{"compound": "USb2 (uranium diantimonide)", "space_group": "No. 129", "system": "point defect Pb_Sb (8-fold site), 1 of 16 replaced", "method": "PBEsol", "substitution energy [eV]": 0.72}
{"compound": "Bi1 In1 Mg2", "space_group": "No. 59", "system": "point defect Hg_In, 1 of 8 replaced", "method": "PET-MAD-S 1.6 (machine-learned potential)", "substitution energy [eV]": -0.27}